Simulation summary

We ran HISS on a near-interface Si dangling bond (three O neighbours) with an extra H, SiO2 on Si(110) model 2 (3.5 Å into the a-SiO2 from interface 1) (remark: one site in one model; a lower structure may be missing; the same calculation in HSE06 missed its lab check) and found that its H binding energy at fixed charge state q = 0 (free-atom reference, positive = bound) is 4.20 eV, its energy required to remove H as a free atom with EF at the top of the Si valence band is 3.29 eV, its H binding energy with respect to the isolated atom, Fermi energy at the centre of the Si band gap (positive if binding is favourable) is 4.00 eV and its binding energy referenced to a single H atom in vacuum (n-type limit with EF at the Si CBM, positive for exothermic binding) is 4.20 eV. When the reaction CoCp2* → Co(Cp)* + (Cp)* on Co/Si-terminated CoSi(100) precovered with 10.2 H per nm² (supercell area of 1.56 nm²) is calculated with optB88-vdW//rev-vdW-DF2 (remark: the same calculation in rev-vdW-DF2 missed its lab check on clean surfaces' barriers; a lower path may have been missed; DFT didn't follow the whole path), the saddle-point energy with respect to the gaseous reactant is 0.02 eV. When Cu on Zn's site next to In on Zn's site in wurtzite ZnO in P63mc (charge +1, spin 1/2, about C1 symmetry, nucleus: O with 1 Cu at 1.91 Å and 3 Zn at 1.96 to 1.99 Å, 1.91 Å from the atom with the most spin) is calculated with DFT-HSE06, the principal component of A(¹⁷O) with the smallest absolute value is -2.35 MHz, the principal component of A(¹⁷O) with the second-largest magnitude is -3.08 MHz, the ¹⁷O principal hyperfine coupling constant (largest in magnitude) is -30.8 MHz and the core correction A1c to the ¹⁷O Fermi-contact hyperfine coupling is 7.17 MHz. When Zn-substituted polar orthorhombic ZrO2 with Zn on 3.12% of cation sites and 1.56% of the O sites vacant to compensate it (coherent with the (001) plane of the polar phase at -2% biaxial strain, in its own most stable orientation, one SQS supercell (Zr31ZnO63)) is calculated with r2SCAN+rVV10, the V/N_cation is 33.79 Å3 and the half the trace of the in-plane stress tensor (tensile positive) is -1.3 GPa.